{"formula": "CaMgAgInSe4", "sg": "I-4, no. 82", "xc": "PBEsol+D3", "remark": "doubtful: it includes the strain energy of another functional's geometry", "energy of mixing from Mg2AgInSe4 and Ca2AgInSe4 in the I-42m structure [meV/atom]": -2.166}